With r2SCAN+rVV10 shifted to the HSE06 gap, we obtain for C7H6ClN5Zn (Cc) a static index of refraction (electronic only) of 1.73, a high-frequency dielectric constant of 2.99, a refractive index at a wavelength of 589 nm of 1.76, a double refraction at long wavelengths of 0.164, a birefringence at a wavelength of 589 nm of 0.183 and a V-number of 30.

Calculations on TiPd4Zn2In (P4/mmm) with r2SCAN yield a mean Bader atomic volume of titanium of 9.9 Å^3, a mean Bader atomic volume of palladium of 18.1 Å^3, a mean Bader atomic volume of zinc of 12.3 Å^3 and a mean Bader atomic volume of indium of 14.8 Å^3.

Calculations on KLiMnBr6 (P312) with r2SCAN+U+rVV10 yield an E_form of -1.15 eV atom⁻¹.

With r2SCAN, we obtain for Au2Na6O (Fm-3m, No. 225) an electronic density of states N(E_F) with SO coupling of 0.29 per eV per atom.

With r2SCAN, we obtain for copper(II) aluminate (Cm, No. 8) an Al–O nearest-neighbor distance of 1.80 Å and a Cu–O nearest-neighbor distance of 1.89 Å.

Calculations on AgY2Si3 (Imm2, No. 44) with r2SCAN yield a resistivity × MFP, worst axis of 33.6 ×10⁻¹⁶ Ω m².

With r2SCAN, we obtain for Pd5CuSn2 (Pbam) (remark: metallic, and in good metals electrons carry most of the heat) a bulk-to-shear modulus ratio of 3.35, a speed of longitudinal sound waves of 4.50 km s⁻¹, a transverse sound velocity of 2.08 km s⁻¹, an average acoustic velocity of 2.34 km s⁻¹, a Debye temperature (Θ_D) of 278 K and a minimum lattice thermal conductivity κ_min of 0.77 W/m·K.

With r2SCAN, we obtain for Y2Mg3Pd2 (C2/m) a real part ε_1 of the complex permittivity for 633 nm light of -10 and an imaginary dielectric function ε_2(633 nm) of 11.